r²SCAN molecular dynamics predicts that a recoiling Sb atom in Sb2Te3 (tetradymite structure, bonded to 6 Te, 140-atom cell at 0 K, at r2SCAN+rVV10's lattice, kicked along [-1 0.13 0.87 0.07], 18° from pointing at a bonded neighbour, on a line that passes 0.9 Å from the Te atom 2.8 Å ahead) (remark: not checked against measurements) has a displacement threshold T$_{d}$ for residual damage of any type of 31.1 eV and a threshold displacement energy for Frenkel pair formation (not necessarily involving the struck atom) of 31.1 eV.
r²SCAN molecular dynamics gives a recoil event initiated on the nitrogen sublattice of Si$_{3}$N$_{4}$ (beta-Si$_{3}$N$_{4}$, struck atom on a threefold rotation axis, 3 bonds to Si, simulation box of 182 atoms at 0 K, momentum transferred at approx. 3° to [$\bar{1}$010], 50° from the vector to a bonded atom, Si atom 1.1 Å ahead and 1.3 Å off the recoil line) (remark: not checked against measurements; may depend on what counts as a vacant site; the damage lies in a narrow window, as a stronger kick left none) a threshold displacement energy for Frenkel pair formation (not necessarily involving the struck atom) of 19.7 eV.
r²SCAN molecular dynamics gives a recoiling S atom in MoS2 (2H polytype, bonded to 3 Mo, 150-atom cell at 0 K, at r2SCAN+rVV10's lattice, kicked along [-0.18 -0.82 1 0.12], 50° from pointing at a bonded neighbour, on a line that passes 0.8 Å from the Mo atom 3.9 Å ahead) (remark: not checked against measurements) a displacement threshold T$_{d}$ for residual damage of any type of 23.7 eV and a threshold displacement energy for Frenkel pair formation (not necessarily involving the struck atom) of 23.7 eV.
r²SCAN molecular dynamics gives a recoiling N atom in Si2N2O (sinoite structure, axes c < b < a, bonded to 3 Si, 200-atom cell at 0 K, kicked about 3° off [-100], 76° from pointing at a bonded neighbour, on a line that passes 0.2 Å from the N atom 3.9 Å ahead) (remark: this method missed its lab check in oxides) a displacement threshold T$_{d}$ for residual damage of any type of 18.0 eV and a threshold displacement energy for Frenkel pair formation (not necessarily involving the struck atom) of 18.0 eV.
r²SCAN molecular dynamics gives a recoil event initiated on the sulfur sublattice of WS$_{2}$ (2H polytype, bonded to 3 W, 150-atom cell at 0 K, r2SCAN+rVV10 lattice, recoil about 3° off [0001] and 47° from a bonded neighbour, impact parameter 0.2 Å to the S atom 3.1 Å ahead) (remark: not checked against measurements; may be off, as a trajectory didn't conserve energy well) a displacement threshold T$_{d}$ for residual damage of any type of 34.2 eV and a threshold displacement energy for Frenkel pair formation (not necessarily involving the struck atom) of 34.2 eV.